First-principles data

1. Bi2InO4F (010) surface [No. 12], t_film = 5.1 Å: vdW-DF-cx E_vac − E_VBM 5.4 eV
2. PtPd3Te2Se6 [No. 1]: LDA (remark: doubtful: it includes the strain energy of another functional's geometry) ΔEf -0.4 eV per atom
3. BeCN2, (100) film, about 9 Å thick (on the ordered crystal's own axes), with Si for the outermost C: r2SCAN theoretical Eg (direct) 0.660 eV
4. Cs2SnBr4I2 (100) surface [No. 139], t_film = 7.9 Å: HSE06 E_vac − E_VBM 7.0 eV